First-principles data

H interstitial near the amorphous ZrO2/amorphous Al2O3 interface, 2.8 Å into the amorphous ZrO2 from interface 1, bonded to 1 O at charge +1, bonded to 2 Zr at charge -1 / r²SCAN (remark: one site in one model; the glass itself may hold the carrier; its depth differs with its charge; the same calculation in HSE06 missed its lab check) / (+1/-1) charge transition level above the VBM of amorphous ZrO2: 3.18 eV